Calculated properties

| crystal | space group | functional | result |
|---|---|---|---|
| triclinic Ni5(SeO3)4Br2 | #2 | r²SCAN+U | V_zz(Br) -17.2 ×10²¹ V/m²; asymmetry parameter of the electric field gradient at Br 0.20; magnitude of the Br quadrupole coupling constant 128 MHz; highest ν_NQR(Br) 64.6 MHz |
| cubic Y3PbC | #221 | r2SCAN | average Bader charge of Y 1.56 e; average Bader charge of Pb -2.26 e; average Bader charge of C -2.42 e |
| Ca3Pd4Bi8 | Pbam | r²SCAN+rVV10 | small-sphere absorption in water over the 400–700 nm range 21 μm²/μm³; small-sphere absorption in water over the 700–1350 nm range 4.7 μm²/μm³ |
| tetragonal LaCu4Ga8 | #139 | r2SCAN | V_zz(La) 3.01 ×10²¹ V/m²; asymmetry parameter of the electric field gradient at La 0.00; magnitude of the La quadrupole coupling constant 15.0 MHz; highest ν_NQR(La) 3.21 MHz; V_zz(Cu) -1.79 ×10²¹ V/m²; asymmetry parameter of the electric field gradient at Cu 0.57 |
| tetragonal antimony trichloride difluoride | #82 | r²SCAN+rVV10 | V_zz(Sb) -13.3 ×10²¹ V/m²; asymmetry parameter of the electric field gradient at Sb 0.89; magnitude of the Sb quadrupole coupling constant 174 MHz; highest ν_NQR(Sb) 46.9 MHz |
| orthorhombic Y2Co3Ga9 | #63 | r2SCAN | V_zz(Y) 0.29 ×10²¹ V/m²; asymmetry parameter of the electric field gradient at Y 0.12 |
| orthorhombic Y3ScSb2 | #72 | r²SCAN+rVV10 | magnitude of the Sb quadrupole coupling constant 40.1 MHz; highest ν_NQR(Sb) 11.3 MHz |
| monoclinic Ba2MnCrO6 | #12 | r²SCAN+U | band gap pressure coefficient -7.6 meV/GPa; computed band-gap deformation potential dE_g/d ln V 0.66 eV; computed rate of change of the minimum vertical gap with the natural logarithm of volume 1.21 eV; logarithmic derivative of the magnetic moment with respect to volume 0.32; bulk modulus 86.7 GPa |
| Y2HfS5 | Pnma | r²SCAN shifted to the HSE06 gap | refractive index n (λ → ∞) 2.76; ion-clamped dielectric constant 7.59; RI at 589 nm 2.97; birefringence in the long-wavelength limit 0.048; birefringence at 589 nm 0.066; lowest photon energy with direct absorption coefficient α_dir ≥ 1 μm⁻¹ 2.57 eV |
| orthorhombic Li2SrSbH | #63 | r2SCAN | E_above_hull 70 meV/atom; cohesive energy E_c 2.77 eV per atom; density ρ 3.72 g/cm^3; formation enthalpy with spin-orbit coupling -0.801 eV per atom |
| trigonal NaCuCdS2 | #156 | r2SCAN | copper 3d occupation number per atom 9.8; Cu 3d-band center vs. VBM (occupied states) -2.30 eV; cadmium 4d occupation number per atom 10; Cd 4d-band center vs. VBM (occupied states) -9.37 eV; sulfur 3p occupation number per atom 5.2; S 3p-band center vs. VBM (occupied states) -3.98 eV |
| orthorhombic TiNiAs | #62 | r2SCAN | orbital-resolved DOS at E_F for Ti 3d (eV⁻¹ per Ti atom) 1.21; orbital-resolved DOS at E_F for Ni 3d (eV⁻¹ per Ni atom) 0.54; orbital-resolved DOS at E_F for As 4s (eV⁻¹ per As atom) 0.007; orbital-resolved DOS at E_F for As 4p (eV⁻¹ per As atom) 0.10 |